With PBEsol on HSE06 geometries, we obtain for S on C's site next to vanadium (V, which isn't a vacancy) on Si's site in 4H-SiC (P63mc) (4H polytype, charge +2, spin 1/2, on the quasi-cubic site of C and the quasi-cubic site of Si, about Cs symmetry, nucleus: V with 4 C at 1.88 to 2.33 Å, 1 S at 2.38 Å and 1 Si at 2.61 Å, part of the defect and with the most spin) a net spin on the atom (in its Voronoi cell) of 0.830 electrons.